* Al5CoNi4 (space group P4/m), (110) surface plane, 9.1-Å-thick slab: PBE surface energy γ 2.07 J m⁻²
* BiIn2 (space group P-6m2), (11-20) surface plane, 8.1-Å-thick slab: r2SCAN (remark: doubtful: it includes the strain energy of another functional's geometry) surface energy γ 0.31 J m⁻²
* W2MoSi6 (space group C222), (001) surface, 13.2 Å film: MACE-MPA-0 (machine-learned potential) surface energy γ 1.79 J m⁻²
* Ge3LiSr2 (space group Pnnm), (010) surface plane, 11.7-Å-thick slab: PBEsol surface energy γ 0.42 J m⁻²
* AlB2-type B2Mo, (11-20) surface plane, 6.0-Å-thick slab: vdW-DF-cx (remark: doubtful: it includes the strain energy of another functional's geometry) surface energy γ 2.67 J m⁻²
* face-centered cubic Ti, (110) surface plane, 10.0-Å-thick slab: MEAM (force field) surface energy γ 2.27 J m⁻² [experiment: Ti (phase not stated): mean surface energy 1.7 J/m² (high temperature, printed temperature unit doubtful)]
* Hg2SeTe (space group P3m1), (11-20) surface, 6.7 Å film: PBE+D3(BJ) (remark: doubtful: it includes the strain energy of another functional's geometry) surface energy γ 0.25 J m⁻²
* Sn5C4Ge (space group R3m), (11-20) surface, 3.7 Å film: PBEsol surface energy γ 0.95 J m⁻²
* FeSi-type OsSi (space group P213), (001) surface, 9.5 Å film: PBEsol surface energy γ 2.99 J m⁻²
* ordered Ga0.8Al0.2As (space group Cm), (010) surface plane, 8.2-Å-thick slab: MACE-MPA-0 (machine-learned potential) surface energy γ 0.58 J m⁻²
* strontiofluorite (F2Sr), (111) surface plane, 16.6-Å-thick slab: PBEsol surface energy γ 0.38 J m⁻² [experiment: surface energy 0.42 J/m² (single crystal, (111) face, cleavage)]
* Mg2Zn (space group C2/c), (001) surface plane, 12.4-Å-thick slab: PBEsol (remark: doubtful: it includes the strain energy of another functional's geometry) surface energy γ 0.69 J m⁻²
* InMo3Te3 (space group P63/m), (0001) surface plane, 6.9-Å-thick slab: r2SCAN surface energy γ 0.81 J m⁻²
* ordered Mg2Si0.5Ge0.5 (space group P4/mmm), (101) surface plane, 14.5-Å-thick slab: PBE surface energy γ 0.57 J m⁻²
* rock salt SSr (space group Fm-3m), (110) surface plane, 4.2-Å-thick slab: revPBE+D3(BJ) surface energy γ 0.97 J m⁻²
* K2HgO2 (space group I4/mmm), (100) surface, 5.8 Å film: PET-OMat-S (machine-learned potential) surface energy γ 0.43 J m⁻²